Simulation summary

| compound | space group | functional | result |
|---|---|---|---|
| Cs2Sr2NpS6 | C2/m | r2SCAN+rVV10 | energy above the convex hull 81 meV/atom; cohesive energy (E_coh) 4.40 eV/atom; ρ 3.96 g/cc; SOC-corrected formation energy -1.796 eV/atom |
| NiVO3 | P-1 | r2SCAN+U | effective mass of electrons 5.30 m_e |